Calculated properties

Formula & Symmetry & Case & Method & Remark & Result \\
\hline
GaN & P63mc & Si on N's site at the I1 stacking fault on (0001), charge -1 & r²SCAN & - & d$_{NN}$(Si), site closest to fault plane 2.19 Å; shortest bond length of Si in the bulk-like region away from the fault 2.189 Å \\
InP (indium phosphide) & F$\bar{4}$3m, cubic & Si substituting for In at the P core of a 90° Shockley partial, Burgers vector 1/6⟨112⟩, line along ⟨110⟩, glide plane (111), core structure: glide set, with the double-period reconstruction, one defect per 16.7 Å of line & r²SCAN & - & Si nearest-neighbour distance at the dislocation core (q = +1) 2.27 Å; Löwdin atomic charge of Si at the dislocation core (defect charge state +1) 0.50 e; distance r from the core center, most stable site, charge state +1 6.5 Å; excess Voronoi cell volume in the defect-free core at its preferred segregation site (charge state +1) -3.4 % \\
Ti & P6$_3$/mmc, hexagonal & Si_Ti at the (0001) I2 stacking fault & r²SCAN & this method probably overstates the magnetism & d$_{NN}$(Si), site closest to fault plane 2.81 Å; shortest bond length of Si in the bulk-like region away from the fault 2.791 Å; relaxation volume far from the fault -7.3 Å³ \\